Simulation summary

DFT (r2SCAN) run on CaAg2GaF8 in P2/m, No. 10 finished: mean atomic volume = 14.4 Å³/atom
DFT (r2SCAN) run on grossite CaAl4O7 finished: √⟨u_a²⟩ of Ca at 298 K = 0.089 Å, rms vibrational amplitude of Ca in the b direction at 298 K = 0.086 Å, rms thermal displacement of Ca atoms parallel to c at 298 K = 0.081 Å, √⟨u_a²⟩ of Al at 298 K = 0.072 Å, rms vibrational amplitude of Al in the b direction at 298 K = 0.069 Å, rms thermal displacement of Al atoms parallel to c at 298 K = 0.071 Å
hybrid DFT (HSE06) run on SrPtF6 in R-3m, No. 166 finished: ε∞ = 2.60, RI = 1.61, birefringence Δn = 0.096, reflectance in the transparent region below the gap = 0.055, electronic polarisability = 8.83 Å³ per formula unit
HSE06 + spin-orbit coupling run on Ba3Sr4O7 in Immm, No. 71, free carriers (electrons) finished: thermoelectric power (TEP) at 900 K with doping of 1e+18 per cubic centimetre = -649 μV K⁻¹, thermoelectric power (TEP) at 900 K with doping of 1e+19 per cubic centimetre = -451 μV K⁻¹, thermoelectric power (TEP) at 900 K with doping of 1e+20 per cubic centimetre = -257 μV K⁻¹, thermoelectric power (TEP) at 900 K with doping of 1e+21 per cubic centimetre = -96 μV K⁻¹
r²SCAN+rVV10 run on C3H4CuN3S in P21/c, No. 14 finished: phonon free energy Fph(50 K) = 183 meV/atom, phonon free energy Fph(100 K) = 182 meV/atom, phonon free energy Fph(200 K) = 175 meV/atom, phonon free energy Fph(298 K) = 165 meV/atom, phonon free energy Fph(600 K) = 110 meV/atom, phonon free energy Fph(1000 K) = -3 meV/atom
DFT (r2SCAN) run on BaLu2O4 in Pnma, No. 62, for T = 300 K finished: median mean free path Λ of thermal energy carriers = 41 nm, median group speed of heat-conducting phonon modes = 2.5 km/s, median lifetime of the phonons responsible for heat conduction = 15 ps
HSE06 + spin-orbit coupling run on ordered ZnSe0.75S0.25 in P-43m, No. 215, free carriers (electrons) finished: thermoelectric power (TEP) at 600 K with doping of 1e+18 per cubic centimetre = -344 μV K⁻¹, thermoelectric power (TEP) at 600 K with doping of 1e+19 per cubic centimetre = -162 μV K⁻¹, thermoelectric power (TEP) at 600 K with doping of 1e+20 per cubic centimetre = -49 μV K⁻¹
r²SCAN+rVV10 run on GeSb2Te4 in R3m, No. 160 finished: phonon free energy Fph(50 K) = 16 meV/atom, phonon free energy Fph(100 K) = 7 meV/atom, phonon free energy Fph(200 K) = -24 meV/atom, phonon free energy Fph(298 K) = -68 meV/atom, phonon free energy Fph(600 K) = -246 meV/atom, phonon free energy Fph(1000 K) = -543 meV/atom
HSE06 + spin-orbit coupling run on Ag5(PO4)Se in P4/nmm, No. 129, free carriers (electrons) finished: thermoelectric power (TEP) at 900 K with doping of 1e+18 per cubic centimetre = -496 μV K⁻¹, thermoelectric power (TEP) at 900 K with doping of 1e+19 per cubic centimetre = -301 μV K⁻¹, thermoelectric power (TEP) at 900 K with doping of 1e+20 per cubic centimetre = -131 μV K⁻¹
r²SCAN + spin-orbit coupling run on Mg3Se2S in Cc, No. 9, free carriers (electrons) finished: thermoelectric power (TEP) at room temperature with doping of 1e+18 per cubic centimetre = -309 μV K⁻¹, thermoelectric power (TEP) at room temperature with doping of 1e+19 per cubic centimetre = -132 μV K⁻¹, thermoelectric power (TEP) at room temperature with doping of 1e+20 per cubic centimetre = -37 μV K⁻¹
r²SCAN+U and HSE06 run on NiCo2F6 in P42/mnm, No. 136 finished: ε∞ = 2.43, ε0 − ε∞ = 3.01, RI = 1.56, birefringence Δn = 0.028, reflectance in the transparent region below the gap = 0.048, electronic polarisability = 7.96 Å³ per formula unit
DFT (r2SCAN) run on CoGa2Se4 in I-4, No. 82 finished: mean atomic volume = 23.9 Å³/atom
DFT (r2SCAN) run on Sr2TmRuO6 in P21/c, No. 14, for T = 300 K finished: κL along a in a single 100 nm grain = 2.5 W/mK, κL along b in a single 100 nm grain = 2.6 W/mK, phonon thermal conductivity in the c direction inside one 100 nm grain = 2.6 W/mK
DFT (r2SCAN) run on Y5RuCu4 in P4/mmm, No. 123 finished: ρ (I ∥ a) at room temperature = 25 micro-ohm cm, ρ (I ∥ c) at room temperature = 29 micro-ohm cm
r²SCAN+rVV10 run on Sr3Al2P4 in Pnnm, at 300 K finished: κ-weighted median phonon group velocity for transport along the most conductive direction = 2.2 km/s, κ-weighted median phonon lifetime for transport along the most conductive direction = 12 ps
HSE06 + spin-orbit coupling run on AgCuIn2Te2Se2 in C2, electrons finished: thermoelectric power (TEP) at 900 K with doping of 1e+18 per cubic centimetre = -318 μV K⁻¹, thermoelectric power (TEP) at 900 K with doping of 1e+19 per cubic centimetre = -163 μV K⁻¹, thermoelectric power (TEP) at 900 K with doping of 1e+20 per cubic centimetre = -74 μV K⁻¹